AlH(CH3)(ads) on (Al,Rh)-terminated RhAl(110) with PF3(ads) already present at 3.0 nm⁻² (slab area 1.01 × 10⁻¹⁴ cm² per cell) was studied in rev-vdW-DF2 (remark: a bond is so stretched that an adsorbate may be little more than its pieces), where its shortest Al–Rh bond length between adsorbate and surface equals 2.44 Å, its shortest bond between an Al atom of the adsorbate and an Al atom of the surface equals 2.96 Å, its shortest H–Rh bond length between adsorbate and surface equals 1.65 Å, its internal Al-C bond length of the adsorbate equals 1.95 Å and its internal C-H bond length of the adsorbate equals 1.10 Å.
Al(hfac)(CH3) adsorbed on Rh(100) (hfac: hexafluoroacetylacetonate) was studied in rev-vdW-DF2, where its shortest Al–Rh bond length between adsorbate and surface equals 2.59 Å, its shortest O–Rh bond length between adsorbate and surface equals 2.17 Å, its shortest C–Rh bond length between adsorbate and surface equals 2.10 Å, its internal Al-C bond length of the adsorbate equals 1.95 Å, its internal Al-O bond length of the adsorbate equals 1.86 Å and its internal O-C bond length of the adsorbate equals 1.38 Å.